DFT results

[r2SCAN shifted to the HSE06 gap] gamma-sodium hexafluorozirconate: photon energy hν at the 1 per micron onset of direct absorption = 8.91 eV, calculated E_onset − Eg = 0.12 eV, photon energy hν at the 10 per micron onset of direct absorption = 9.13 eV, direct absorption coefficient at 589 nm = 0.00 per μm, ideal solar cell efficiency for a 0.5 μm thick absorber with direct absorption only = 0.0 %
[r2SCAN+rVV10 shifted to the HSE06 gap] Br2 Cl4 K2 Re1 (C2/m): photon energy hν at the 1 per micron onset of direct absorption = 3.20 eV, calculated E_onset − Eg = 0.34 eV, photon energy hν at the 10 per micron onset of direct absorption = 3.25 eV, direct absorption coefficient at 589 nm = 0.00 per μm, ideal solar cell efficiency for a 0.5 μm thick absorber with direct absorption only = 1.6 %